FeAl₂ (space group No. 70); PBEsol+DMFT; largest screened d-shell local moment in the paramagnetic phase: 0.090 μ_B; instantaneous d-shell moment (maximum over sites): 1.675 μ_B
Re₂CoSn₃ (space group No. 65); PBEsol+DMFT; largest screened d-shell local moment in the paramagnetic phase: 0.404 μ_B; instantaneous d-shell moment (maximum over sites): 1.426 μ_B; quasi-particle mass in units of the bare band mass: 1.314
NbCo₂Pt (space group No. 225); PBEsol+DMFT; largest screened d-shell local moment in the paramagnetic phase: 0.713 μ_B; instantaneous d-shell moment (maximum over sites): 1.754 μ_B; quasi-particle mass in units of the bare band mass: 2.165
RbCo₂P₂ (space group No. 139); PBEsol+DMFT; largest screened d-shell local moment in the paramagnetic phase: 0.084 μ_B; instantaneous d-shell moment (maximum over sites): 1.392 μ_B; quasi-particle mass in units of the bare band mass: 1.209
delafossite PdCoO₂ (space group No. 166), +1.5% uniaxial strain along [1-100]; PBEsol+DMFT; largest screened d-shell local moment in the paramagnetic phase: 0.093 μ_B; instantaneous d-shell moment (maximum over sites): 1.035 μ_B; quasi-particle mass in units of the bare band mass: 1.256
TiFeIrIn (space group No. 216); PBEsol+DMFT; largest screened d-shell local moment in the paramagnetic phase: 0.376 μ_B; instantaneous d-shell moment (maximum over sites): 1.794 μ_B; quasi-particle mass in units of the bare band mass: 1.633
MgRuGa (space group Cmcm); PBEsol+DMFT; largest screened d-shell local moment in the paramagnetic phase: 0.094 μ_B; instantaneous d-shell moment (maximum over sites): 1.378 μ_B; quasi-particle mass in units of the bare band mass: 1.137
TaNi₂Si₂ (space group No. 139); PBEsol+DMFT; largest screened d-shell local moment in the paramagnetic phase: 0.029 μ_B; instantaneous d-shell moment (maximum over sites): 0.944 μ_B; quasi-particle mass in units of the bare band mass: 1.103
HfNbSi₄C₆ (space group No. 8); PBEsol+DMFT; largest screened d-shell local moment in the paramagnetic phase: 0.247 μ_B; instantaneous d-shell moment (maximum over sites): 1.641 μ_B; quasi-particle mass in units of the bare band mass: 1.091
CsLi₂RhCl₆ (space group No. 148); PBEsol+DMFT; largest screened d-shell local moment in the paramagnetic phase: 0.040 μ_B; instantaneous d-shell moment (maximum over sites): 1.081 μ_B
Fe₃Al (space group No. 225), +3.6% biaxial strain in the (111) plane, other dimensions held; PBEsol+DMFT; largest screened d-shell local moment in the paramagnetic phase: 2.383 μ_B; instantaneous d-shell moment (maximum over sites): 2.657 μ_B
W₄TiC₅ (space group No. 38); PBEsol+DMFT; largest screened d-shell local moment in the paramagnetic phase: 0.136 μ_B; instantaneous d-shell moment (maximum over sites): 1.532 μ_B; quasi-particle mass in units of the bare band mass: 1.038